Calculated properties

rock-salt strontium oxide (space group Fm-3m), under +1.2% shear between [001] and [110] by DFT-r2SCAN => lowest ω_opt(Γ) (< 0 if imaginary) 216.4 1/cm